Calculated properties

At the r2SCAN meta-GGA level, Sr4InGa2 [R-3m] shows a density of states at the Fermi level of 0.47 per eV per atom.

According to r2SCAN meta-GGA, Ca4Ir2Zn3 [C2/m] has a density of states at the Fermi level of 0.45 per eV per atom.

At the r2SCAN meta-GGA level, BaAl2 [P6/mmm] shows a density of states at the Fermi level of 0.60 per eV per atom.

According to r2SCAN meta-GGA, YMg2Pd5 [I4/mmm] has a density of states at the Fermi level of 0.28 per eV per atom.

At the r2SCAN meta-GGA level, MgZr2Ir5B2 [P4/mbm] shows a density of states at the Fermi level of 0.25 per eV per atom.

At the r2SCAN meta-GGA level, YRhPtIn [F-43m] shows a density of states at the Fermi level of 0.67 per eV per atom.

At the r2SCAN meta-GGA level, Ti3PdN [Pm-3m] shows a density of states at the Fermi level of 0.43 per eV per atom.

At the r2SCAN meta-GGA level, Mn3Zn22 [C2/m] shows a density of states at the Fermi level of 0.25 per eV per atom.